amorphous InGaZnO4, Zn atom (bonded to 4 O; 3.04 Å from the defect) at an O vacancy holding two H (charge +2; as one H on metal and a hydroxyl; the missing O was bonded to 3 In; nearest metals In at 2.0 Å, In at 2.1 Å, In at 2.3 Å, Zn at 3.1 Å and In at 3.2 Å) by HSE06 on r2SCAN geometries (remark: such values missed their lab check; a learned potential made the glass) → nuclear quadrupole coupling constant C_Q of ⁶⁷Zn 28.0 MHz